First-principles data

According to r2SCAN+rVV10, K3OsN3 (C2/c) has a ρ of 3.31 g cm⁻³ and an E$_{coh}$ per atom of 3.85 eV atom⁻¹.

At the r²SCAN level, MnCoRuP (P4/nmm) shows a ρ of 8.64 g cm⁻³, a formation energy with respect to competing phases of 165 meV/atom, an E$_{coh}$ per atom of 4.74 eV atom⁻¹ and a total density of states (TDOS) at E$_F$ of 0.27 per eV per atom.

According to r²SCAN, SrRhSi (P2$_1$3) has a ρ of 5.36 g cm⁻³, an E$_{coh}$ per atom of 4.74 eV atom⁻¹ and a total density of states (TDOS) at E$_F$ of 0.80 per eV per atom.

Measurements on NiS2 (vaesite, Pa-3) find a density of 4.435 g/cm³ (298 K, X-ray cell volume). According to GGA-PBE, NiS$_2$ (C2/m) has a ρ of 2.79 g cm⁻³ and an E$_{coh}$ per atom of 3.86 eV atom⁻¹.